{"formula": "diffusion of the Al vacancy along the Σ3 (111)[1-10] symmetric tilt grain boundary in CsCl-type IrAl", "xc": "DFT (PBEsol)", "remark": "not checked against measurements", "energy of the defect at the boundary minus that of the same defect in bulk IrAl [eV]": 1.70}
{"formula": "diffusion of the Al vacancy along the metastable form of the coincidence interface of IrAl(110) with O-terminated α-quartz SiO2(0001)", "case": "10:6 surface unit cells, twist angle 0°, in-plane strain in SiO₂ of 1.4% and -0.6%", "xc": "DFT (PBEsol)", "remark": "the same calculation in r2SCAN missed its lab check; an idealized interface; the clean interface may be only metastable", "energy of the defect at the boundary minus that of the same defect in bulk IrAl [eV]": 0.77}
{"formula": "diffusion of the Al self-interstitial along the coincidence interface of IrAl(110) with Ta-terminated WC-type TaN(0001)", "case": "9:16 surface unit cells, twist angle 5.9°, in-plane strain in TaN of -0.4% and -4.2%", "xc": "r2SCAN meta-GGA", "remark": "this method missed its lab check; an idealized interface", "energy of the defect at the boundary minus that of the same defect in bulk IrAl [eV]": -4.11}